Computed values

DFT-r2SCAN predicts that an Al-on-Si substitution next to a F-on-O substitution in quartz (SiO₂) (P3₂21, no. 154) (minimum-energy configuration at every charge state) (remark: the pair may not be bound; its two charges lie on unlike sites or axes; not checked against measurements) has a (0/2-) level relative to the valence band maximum of 5.84 eV, a dε(0/-2)/dP, referenced to the VBM of 7 meV/GPa and a pressure coefficient of EC − ε(0/-2) of 86 meV/GPa.
r²SCAN+rVV10 on rev-vdW-DF2 geometries predicts that an ordered monolayer of the phosphonic acid C11H26NO3P (R-PO(OH)2 → RPO3H* + H*, R = 11-aminoundecyl, H* on a surface anion) on clean (1̄11) surface of monoclinic ZrO₂ (molecules packed at 2.25 per nm², 1 to a cell) (remark: not checked against measurements; protons moved, so the layer isn't quite the equation's product) has an energy of reaction per attached molecule starting from the unfunctionalised substrate and the gas (negative if downhill) of -4.60 eV.
PBE0-D3(BJ)//ωB97X-D3(BJ) gives the gas-phase ion-pair formation e⁻ + P(NMe2)2 → P(NMe2)⁻ + NMe2⁺ (rearranged) + e⁻ (remark: not checked against measurements) a reaction threshold energy from thermochemistry at 0 K of 7.98 eV.
LAK on r²SCAN geometries gives an O atom (bonded to 3 In; 2.83 Å from the defect) at an O vacancy holding one H (charge +1; as H on metal; the missing O was bonded to 4 In; nearest metals In at 2.1 Å, In at 2.1 Å, In at 2.4 Å, In at 2.5 Å and In at 3.5 Å) in In₂O₃ (amorphous) (remark: such values missed their lab check; a learned potential made the glass) an electric quadrupole coupling constant C_Q of the O-17 nucleus of 4.40 MHz.
DFT-r2SCAN gives interstitial C next to interstitial C in diamond (C) (charge -1, C1 symmetry, atom: the defect's C with the shorter distance to its nearest C, with 3 C as neighbours) an on-site force constant along the stiffest axis (all other atoms fixed) of 108.4 eV/Å², a second-largest eigenvalue of the single-atom Hessian (all other atoms frozen) of 83.1 eV/Å² and an on-site IFC (softest axis, other atoms fixed) of 17.8 eV/Å².
r²SCAN-D4//ωB97X-D3(BJ) gives the gas-phase dissociative ionization e⁻ + TeMe(NiPr2) → TeMe⁺ + NiPr2 + 2 e⁻ (remark: not checked against measurements) a reaction threshold energy from thermochemistry at 0 K of 9.75 eV.
B3LYP-D4/C-PCM predicts that the first transition state in the aqueous cleavage of the Si-C bond of Si(OH)2-CH2 in the ring Si(OH)2CH2(SiH2CH2) (a cluster model of SiC or SiCO) by OH⁻ (3 further explicit waters, etchant at 1 mol/L, associative path; at this point: Si-O forms) has a r(Si–C_leaving) of 1.897 Å, a magnitude of the unstable-mode frequency of 169 cm-1, a forming Si–O bond distance of 2.328 Å and a bond angle between the attacking and departing groups of 87 °.
HSE06 (partly with r²SCAN force constants) + T-matrix and Boltzmann transport predicts that a Li-on-Si substitution in beta-SiC (1 × 10^20 defects per cm^3, each with charge -1 and 2 unpaired electrons, no phonon scattering by free carriers) (remark: the same calculation in r2SCAN missed its lab check on dopants that give free carriers; leaves out scattering by the defect's spin or reorientation; rough, as its electronic state depends on the k-points) has an avg. phonon-defect scattering rate (ΔM only, f = 2 THz) of 0.036 ns⁻¹, an avg. phonon-defect scattering rate (ΔM only, f = 3 THz) of 0.18 ns⁻¹, an avg. phonon-defect scattering rate (ΔM only, f = 4 THz) of 0.58 ns⁻¹, an avg. phonon-defect scattering rate (ΔM only, f = 6 THz) of 2.9 ns⁻¹, an avg. phonon-defect scattering rate (ΔM only, f = 8 THz) of 11 ns⁻¹ and an avg. phonon-defect scattering rate (ΔM only, f = 12 THz) of 72 ns⁻¹.
harmonic transition-state theory on RPBE//rev-vdW-DF2 predicts that H atom transfer from adsorbed SiHI₃ to the Si-terminated Mo₅Si₃(110) surface, leaving SiI₃* (remark: it probably has a faster way to split; DFT didn't follow the whole path) has a log10(k_rev/s⁻¹) at 300 °C, per site at unit coverages of 0.7 and a log10 of the fraction of gas-phase collisions with the surface that lead to reaction at 300 °C of -11.5.
r²SCAN+rVV10//rev-vdW-DF2 predicts that the surface reaction cyclo[CH(SiI₃)CHCHCHCH](ads) → Cp(ads) + SiI₃(ads) on Si-terminated HfSi(210) (b < c < a setting) (remark: not checked against measurements; an adsorbate has partly split) has a surface reaction energy ΔE, each adsorbate in its own cell of -1.36 eV.
PBE0-D3(BJ)//ωB97X-D3(BJ) predicts that the reactant-side complex (gas-phase protolysis, Al(CH₃)(OH)Cl + H₂O → Al(OH)₂Cl + CH₄) (spin-zero state) (remark: not checked against measurements) has a ΔH(298 K) relative to separated reactants of -86.5 kJ/mol.
PBEsol on HSE06 geometries predicts that a Mn-on-Hf substitution in hafnon (HfSiO₄) (charge 0, spin 3/2, about C2v symmetry, nucleus: Hf with 8 O at 2.09 to 2.27 Å, 3.47 Å from the atom with the most spin, mean of 2 alike) (remark: hardly checked against measurements for such a metal; the isotropic part lacks core polarization) has a ¹⁷⁷Hf isotropic hyperfine parameter a_iso of 2.25 MHz and a ¹⁷⁷Hf anisotropic hyperfine parameter b (A∥ = a + 2b) of 0.23 MHz.
B2GP-PLYP-D3(BJ)//ωB97X-D3(BJ) predicts that the gas-phase dissociative electron attachment e⁻ + AsCl2(hmds) → AsCl(hmds)⁻ + Cl (hmds: bis(trimethylsilyl)amido) (remark: not checked against measurements) has a reaction threshold energy from thermochemistry at 0 K of 1.65 eV.
DFT-r2SCAN predicts that interstitial O in a stack of monoclinic HfO2(010) between Mo(110) electrodes (3.5 Å from the electrode's outer plane at interface 1, in the monoclinic HfO2, 9.4×10¹³ per cm²) (remark: one site in one model; the defect moves or rebonds away from this site; only its sign was checked against measurements) has an electron barrier shift (positive for an increase in effective work function) of 0.04 eV.
rev-vdW-DF2 + harmonic transition-state theory predicts that in-diffusion of H at Mo/Si-terminated tetragonal MoSi₂(110) (hydrogen coverage 1.9 nm⁻², from the most favorable site on the surface to the most favorable one at most 2.15 Å beneath it, neglecting quantum tunneling) (remark: not checked against measurements) has a log₁₀ k (T = 200 °C, k in s⁻¹) of -1.9, a log₁₀ k (T = 300 °C, k in s⁻¹) of 0.6 and a log₁₀ k (T = 400 °C, k in s⁻¹) of 2.4.
B3LYP-D4/C-PCM predicts that the aqueous oxidation of the Si-Si bond of SiH(OSiH3)(SiH3)-SiH3 (a cluster model of silicon's native oxide) by peracetic acid with HF (stepwise oxidation by 1 molar preassociated etchant with 3 added explicit waters) (remark: this method missed its lab check) has a Gibbs free energy rise ΔG (25 °C, between the two barrier-defining points of ωB97M-V) of 86.5 kJ/mol.